Computed values

| Compound | Symmetry | Theory | Result |
|---|---|---|---|
| ZrCoPtIn | No. 216 | r²SCAN with spin–orbit coupling | MAE density 1.15 MJ/m³; magnetic anisotropy energy (MAE) 0.49 meV per magnetic atom |
| La3Ni6Zn2 | No. 229 | DFT-r2SCAN | intraband plasma frequency 2.09 eV; root mean square (RMS) electron velocity on the Fermi surface 2.18 ×10⁵ m/s; figure of merit ρ0λ 26.7 ×10⁻¹⁶ Ω m² |